Q: What does r2SCAN+rVV10 give for Sr- and Mo-codoped o-HfO2 (Pca2₁), Sr at 3.12% and Mo at 3.12% of the cation sublattice (stress-free cell, one SQS of composition Hf30SrMoO64, uniform +P to -P reversal, polar ↔ spacer layers) (remark: another path to the same state is lower)?
A: The average volume per cation in the transition-state structure is 35.39 Å3 and the calculated band gap (at the transition state) is 2.58 eV.

Q: What does r2SCAN+rVV10 give for Hf0.5Zr0.5O2:Ca (Pca2₁, 6.25% cation-site substitution, 3.12% of O sites vacant for charge balance) (film constrained in plane to the (001) net of the polar phase, biaxially strained by 0%, own lowest-energy orientation, alloy modeled by one Hf15Zr15Ca2O62 SQS)?
A: The V per cation is 33.84 Å3 and the average biaxial film stress σ_f (compressive negative) is 0.0 GPa.